We ran HSE06 on r2SCAN geometries on an O atom (bonded to 2 In and 1 Ga; 2.82 Å from the defect) at an O vacancy (charge 0; the missing O was bonded to 3 Ga; nearest metals Ga at 1.5 Å, Ga at 1.7 Å, Ga at 2.5 Å, In at 3.0 Å and Ga at 3.3 Å) in amorphous In-Ga-O with In:Ga = 1:1 (remark: such values missed their lab check; a learned potential made the glass; the sign means little, as η is near 1) and found that its ¹⁷O quadrupolar coupling constant C_Q is -4.81 MHz.

When an O atom (bonded to 2 Ga and 1 Zn; 2.92 Å from the defect) at interstitial H (charge -1; as H on metal; nearest metals Zn at 1.7 Å, Zn at 1.8 Å, Zn at 1.9 Å, Ga at 3.1 Å and Ga at 3.5 Å) in amorphous Ga-Zn-O with Ga:Zn = 2:1 is calculated with HSE06 on r2SCAN geometries (remark: such values missed their lab check; a learned potential made the glass; usually not the lowest form at this charge; includes a lasting rearrangement of the glass), the ¹⁷O quadrupolar coupling constant C_Q is 4.96 MHz.

When an O atom (bonded to 2 In and 1 Ga; 3.44 Å from the defect) at an O vacancy (charge +2; the missing O was bonded to 4 In; nearest metals In at 2.0 Å, In at 2.2 Å, In at 2.3 Å, In at 3.0 Å and Ga at 3.2 Å) in amorphous In-Ga oxide (In:Ga = 3:1) is calculated with LAK on r2SCAN geometries (remark: such values missed their lab check; a learned potential made the glass), the ¹⁷O quadrupolar coupling constant C_Q is -3.83 MHz.

When an O atom (bonded to 2 In and 2 Zn; 3.44 Å from the defect) at an O vacancy (charge +2; the missing O was bonded to 2 In and 1 Zn; nearest metals In at 2.0 Å, In at 2.1 Å, Zn at 2.3 Å, Ga at 3.1 Å and Zn at 3.2 Å) in low-density non-crystalline InGaZnO₄ (mass density 5.24 g/cm³) is calculated with r2SCAN (remark: such values missed their lab check; a learned potential made the glass; includes a lasting rearrangement of the glass; the sign means little, as η is near 1), the ¹⁷O quadrupolar coupling constant C_Q is -3.94 MHz and the EFG asymmetry parameter η is 0.92.

We ran LAK on r2SCAN geometries on an O atom (bonded to 1 In, 1 Ga and 1 Zn; 3.93 Å from the defect) at interstitial H (charge +1; as a hydroxyl; nearest metals Ga at 2.4 Å, Zn at 2.5 Å, Zn at 2.8 Å, Zn at 2.9 Å and Zn at 2.9 Å) in non-crystalline In–Ga–Zn oxide with [In]:[Ga]:[Zn] = 1:3:2 (remark: such values missed their lab check; a learned potential made the glass) and found that its ¹⁷O quadrupolar coupling constant C_Q is 4.60 MHz.

When an O atom (bonded to 2 In and 2 Zn; 2.27 Å from the defect) at interstitial H (charge +1; as a hydroxyl; nearest metals Zn at 2.3 Å, Zn at 2.5 Å, In at 2.5 Å, In at 2.7 Å and In at 2.9 Å) in non-crystalline In–Ga–Zn oxide with [In]:[Ga]:[Zn] = 5:1:6 is calculated with HSE06 on r2SCAN geometries (remark: such values missed their lab check; a learned potential made the glass), the ¹⁷O quadrupolar coupling constant C_Q is -2.60 MHz.

When an O atom (bonded to 1 Ga and 2 Zn; 3.59 Å from the defect) at an O vacancy holding one H (charge +1; as H on metal; the missing O was bonded to 1 In and 3 Zn; nearest metals Zn at 1.7 Å, Zn at 1.9 Å, In at 2.2 Å, Zn at 2.5 Å and Ga at 3.6 Å) in non-crystalline In–Ga–Zn oxide with [In]:[Ga]:[Zn] = 1:1:4 is calculated with HSE06 on r2SCAN geometries (remark: such values missed their lab check; a learned potential made the glass; the sign means little, as η is near 1), the ¹⁷O quadrupolar coupling constant C_Q is -4.91 MHz.

When an O atom (bonded to 3 In and 1 Zn at 2.05 to 2.28 Å) in amorphous In-Zn-O with In:Zn = 5:1 (defect-free, melt-quenched sample 1) is calculated with HSE06 on r2SCAN geometries (remark: such values missed their lab check; a learned potential made the glass), the ¹⁷O quadrupolar coupling constant C_Q is -3.17 MHz.

When an O atom (bonded to 2 Ga and 2 Zn; 3.25 Å from the defect) at interstitial H (charge +1; as a hydroxyl; nearest metals Ga at 2.4 Å, Zn at 2.6 Å, In at 2.7 Å, Ga at 2.8 Å and In at 2.9 Å) in non-crystalline In–Ga–Zn oxide with [In]:[Ga]:[Zn] = 2:2:1 is calculated with HSE06 on r2SCAN geometries (remark: such values missed their lab check; a learned potential made the glass), the ¹⁷O quadrupolar coupling constant C_Q is -2.70 MHz.

We ran HSE06 on r2SCAN geometries on an O atom (bonded to 2 In and 1 Ga; 3.99 Å from the defect) at an O vacancy (charge 0; the missing O was bonded to 2 In and 2 Ga; nearest metals Ga at 1.5 Å, In at 1.9 Å, In at 2.3 Å, Ga at 2.5 Å and Ga at 3.4 Å) in amorphous In-Ga-O with In:Ga = 1:2 (remark: such values missed their lab check; a learned potential made the glass) and found that its ¹⁷O quadrupolar coupling constant C_Q is 4.97 MHz.

When an O atom (bonded to 4 In at 2.15 to 2.25 Å) in non-crystalline In–Ga–Zn oxide with [In]:[Ga]:[Zn] = 3:1:2 (defect-free, melt-quenched sample 1) is calculated with r2SCAN with semicore states (remark: such values missed their lab check; a learned potential made the glass), the ¹⁷O quadrupolar coupling constant C_Q is -2.87 MHz.

When an O atom (bonded to 1 In and 2 Ga at 1.85 to 2.12 Å) in non-crystalline In–Ga–Zn oxide with [In]:[Ga]:[Zn] = 3:2:1 (defect-free, melt-quenched sample 2) is calculated with r2SCAN (remark: such values missed their lab check; a learned potential made the glass), the ¹⁷O quadrupolar coupling constant C_Q is 4.70 MHz and the EFG asymmetry parameter η is 0.77.

When an O atom (bonded to 2 Ga and 1 Zn at 1.84 to 2.00 Å) (the higher in coupling of 2 such) in non-crystalline In–Ga–Zn oxide with [In]:[Ga]:[Zn] = 1:1:2 (defect-free, melt-quenched sample 5) is calculated with r2SCAN with semicore states (remark: such values missed their lab check; a learned potential made the glass), the ¹⁷O quadrupolar coupling constant C_Q is 5.61 MHz.

When an O atom (bonded to 3 In and 1 Zn at 2.09 to 2.30 Å) in amorphous In-Ga-Zn oxide (In:Ga:Zn = 5:1:3) (defect-free, quenched sample 2) is calculated with r2SCAN with semicore states (remark: such values missed their lab check; a learned potential made the glass), the ¹⁷O quadrupolar coupling constant C_Q is 3.70 MHz.

We ran LAK on r2SCAN geometries on an O atom (neighbours Ga at 1.79 Å (which has 4 O), In at 2.09 Å (5 O), In at 2.13 Å (5 O); 2.31 Å from the defect) at an O vacancy holding one H (charge +1; as H on metal; the missing O was bonded to 2 In, 1 Ga and 1 Zn; nearest metals Zn at 1.9 Å, In at 2.2 Å, Ga at 2.4 Å, In at 2.6 Å and Zn at 3.1 Å) in amorphous In-Ga-Zn oxide (In:Ga:Zn = 2:1:2) (remark: such values missed their lab check; a learned potential made the glass) and found that its ¹⁷O quadrupolar coupling constant C_Q is 4.52 MHz and its EFG asymmetry parameter η is 0.50.

We ran HSE06 on r2SCAN geometries on an O atom (bonded to 1 In and 3 Zn; 3.07 Å from the defect) at an O vacancy (charge 0; the missing O was bonded to 1 In, 1 Ga and 1 Zn; nearest metals Ga at 1.7 Å, In at 1.8 Å, Zn at 2.5 Å, Zn at 3.3 Å and Zn at 3.5 Å) in non-crystalline In–Ga–Zn oxide with [In]:[Ga]:[Zn] = 1:3:6 (remark: such values missed their lab check; a learned potential made the glass) and found that its ¹⁷O quadrupolar coupling constant C_Q is -2.49 MHz.

We ran LAK on r2SCAN geometries on an O atom (bonded to 3 Ga; 2.71 Å from the defect) at an O vacancy holding one H (charge -1; as H on metal; the missing O was bonded to 2 Ga and 1 Zn; nearest metals Zn at 1.6 Å, Ga at 1.8 Å, Zn at 3.0 Å, Ga at 3.2 Å and Zn at 3.3 Å) in amorphous Ga-Zn-O with Ga:Zn = 1:2 (remark: such values missed their lab check; a learned potential made the glass; metals trap two of the electrons, and in HSE06 such forms are almost never as stable as charge +1) and found that its ¹⁷O quadrupolar coupling constant C_Q is 4.60 MHz.

When an O atom (bonded to 1 In and 3 Zn; to 1 In and 4 Zn without the defect; 3.70 Å from the defect) at an O vacancy (charge +2; the missing O was bonded to 2 In and 2 Zn; nearest metals In at 2.2 Å, Zn at 2.5 Å, Zn at 2.5 Å, In at 2.7 Å and In at 3.2 Å) in amorphous In-Zn-O with In:Zn = 1:3 is calculated with r2SCAN (remark: such values missed their lab check; a learned potential made the glass), the ¹⁷O quadrupolar coupling constant C_Q is -1.71 MHz and the EFG asymmetry parameter η is 0.75.

We ran r2SCAN on an O atom (bonded to 1 In and 3 Zn; 3.20 Å from the defect) at an O vacancy holding one H (charge +1; as H on metal; the missing O was bonded to 4 Zn; nearest metals Zn at 1.9 Å, Zn at 2.0 Å, Zn at 2.0 Å, Zn at 2.8 Å and Zn at 3.1 Å) in amorphous In-Zn-O with In:Zn = 1:5 (remark: such values missed their lab check; a learned potential made the glass) and found that its ¹⁷O quadrupolar coupling constant C_Q is 6.19 MHz and its EFG asymmetry parameter η is 0.29.

We ran r2SCAN with semicore states on an O atom (bonded to 2 In, 1 Ga and 1 Zn at 1.86 to 2.47 Å) in non-crystalline In–Ga–Zn oxide with [In]:[Ga]:[Zn] = 4:1:1 (defect-free, melt-quenched sample 3) (remark: such values missed their lab check; a learned potential made the glass) and found that its ¹⁷O quadrupolar coupling constant C_Q is 2.31 MHz.

We ran r2SCAN on an O atom (bonded to 3 In and 1 Zn; 3.94 Å from the defect) at interstitial H (charge -1; as a hydroxyl; nearest metals In at 2.6 Å, In at 2.7 Å, In at 3.0 Å, Zn at 3.0 Å and In at 3.2 Å) in non-crystalline In–Ga–Zn oxide with [In]:[Ga]:[Zn] = 4:2:3 (remark: such values missed their lab check; a learned potential made the glass; metals trap two of the electrons, and in HSE06 such forms are almost never as stable as charge +1) and found that its ¹⁷O quadrupolar coupling constant C_Q is -3.40 MHz and its EFG asymmetry parameter η is 0.19.

When an O atom (bonded to 3 In; 2.59 Å from the defect) at an O vacancy holding one H (charge +1; as H on metal; the missing O was bonded to 4 In; nearest metals In at 2.0 Å, In at 2.1 Å, In at 2.4 Å, In at 2.4 Å and In at 3.7 Å) in non-crystalline In₂O₃ is calculated with HSE06 on r2SCAN geometries (remark: such values missed their lab check; a learned potential made the glass), the ¹⁷O quadrupolar coupling constant C_Q is 6.06 MHz.

We ran r2SCAN on an O atom (bonded to 2 In and 2 Ga; 3.75 Å from the defect) at interstitial H (charge -1; as a hydroxyl; nearest metals In at 2.7 Å, In at 2.7 Å, In at 3.0 Å, In at 3.3 Å and In at 3.5 Å) in non-crystalline In–Ga–Zn oxide with [In]:[Ga]:[Zn] = 3:1:1 (remark: such values missed their lab check; a learned potential made the glass; it may ionize in a larger cell; metals trap two of the electrons, and in HSE06 such forms are almost never as stable as charge +1) and found that its ¹⁷O quadrupolar coupling constant C_Q is 2.06 MHz and its EFG asymmetry parameter η is 0.67.

When an O atom (bonded to 1 In, 1 Ga and 1 Zn at 1.83 to 2.05 Å) in non-crystalline In–Ga–Zn oxide with [In]:[Ga]:[Zn] = 1:2:1 (defect-free, melt-quenched sample 2) is calculated with r2SCAN with semicore states (remark: such values missed their lab check; a learned potential made the glass), the ¹⁷O quadrupolar coupling constant C_Q is 4.28 MHz.